DFT results

orthorhombic CHAsO (Pmn2<sub>1</sub>, no. 31) / r²SCAN / calculated least direct gap: 2.94 eV
cubic Pb<sub>3</sub>ZnBa (Pm-3m, no. 221) / r²SCAN / width of the hyperbolic range of photon energy: 0.00 eV / chroma C*: 5 / lightness L*: 85 / redness a*: 0.00 / yellowness b*: 5 / least plasma energy over polarisations: 5.21 eV
cubic caesium molybdate (Fd-3m, no. 227) / r²SCAN / density: 4.49 g/cm³ / cohesive energy: 4.82 eV/atom [observed: Cs2MoO4 (orthorhombic, Pnma): density 4.38 g/cm³ (298 K)]
orthorhombic Ag<sub>2</sub>Te<sub>3</sub> (Fdd2, no. 43) / r2SCAN+rVV10 / density: 6.66 g/cm³ / energy above competing phases: 70 meV/atom / cohesive energy: 2.75 eV/atom